Calculated properties

Al₂AsSb [No. 115], superlattice, 1/1 stacking
functional: DFT (r2SCAN)
conduction-band effective mass: 0.18 m_e

MgS₆Si₂Zn [No. 1], superlattice, 1/1 stacking
functional: DFT (PBEsol)
remark: doubtful
conduction-band effective mass: 0.59 m_e

K₂PtS₂ [No. 71]
functional: DFT (PBE)
conduction-band effective mass: 0.61 m_e

wurtzite gallium phosphide
functional: DFT (PBEsol)
conduction-band effective mass: 0.17 m_e
measured: GaP (F-43m): electron mass = 0.25 m_e (n-type, cyclotron mass, B along [100], pulsed-field cyclotron resonance)

Al₃As₂InP₂ [No. 38], superlattice, 3/3 stacking
functional: DFT (r2SCAN)
remark: doubtful
conduction-band effective mass: 0.34 m_e

MgZnSi2O6 [P2/m], 2 + 2 superlattice
functional: DFT (PBE)
conduction-band effective mass: 0.38 m_e

wurtzite aluminum phosphide
functional: DFT (LDA)
conduction-band effective mass: 0.32 m_e

Ba₆Bi₂NP [No. 187], superlattice, 2/2 stacking
functional: PBE+D4
conduction-band effective mass: 0.31 m_e

cubic CsPbBr3 [Pm-3m]
functional: PBEsol+D3
conduction-band effective mass: 0.17 m_e

HgPbMg2Se4 [P3m1], 1 + 1 superlattice
functional: DFT (PBEsol)
conduction-band effective mass: 0.12 m_e

NiSiTi [No. 216]
functional: TASK
conduction-band effective mass: 0.90 m_e

SiGeN2O [Cm], 2 + 2 superlattice
functional: DFT (PBEsol)
conduction-band effective mass: 0.53 m_e

AlAs₃GaIn [No. 7], superlattice, 2/2 stacking
functional: revPBE
conduction-band effective mass: 0.04 m_e

Ge₂SSeSn₂Te₂ [No. 6], superlattice, 2/2 stacking
functional: DFT (LDA)
remark: doubtful: the gap is so narrow that the bands may be inverted
conduction-band effective mass: 0.21 m_e

lead chloride [No. 136]
functional: DFT (PBE)
conduction-band effective mass: 0.63 m_e

BaPbHf2O6 [P4/mmm]
functional: DFT (PBEsol)
remark: doubtful
conduction-band effective mass: 0.84 m_e

ClCsI₂Sn [No. 47]
functional: DFT (r2SCAN)
conduction-band effective mass: 0.79 m_e

CsHf₂LaO₆ [No. 38]
functional: DFT (PBE)
conduction-band effective mass: 0.76 m_e

S₂Se₂SnZr [No. 156], superlattice, 4/4 stacking
functional: RPBE
remark: doubtful: the gap is so narrow that the bands may be inverted
conduction-band effective mass: 0.47 m_e

MgCdGe2As4 [I-4], 1 + 1 superlattice
functional: DFT (r2SCAN)
conduction-band effective mass: 0.06 m_e

Al₂AsGa₂P₂Sb [No. 8], superlattice, 2/2 stacking
functional: DFT (PBEsol)
remark: doubtful
conduction-band effective mass: 0.14 m_e

SSe₃W₂ [No. 156]
functional: GFN1-xTB (tight binding)
conduction-band effective mass: 0.61 m_e

SiGeO4 [Pmma], 2 + 2 superlattice
functional: GLLB-SC
conduction-band effective mass: 0.58 m_e

KNb₂O₆Rb [No. 99], superlattice, 1/1 stacking
functional: BLYP
remark: doubtful
conduction-band effective mass: 0.50 m_e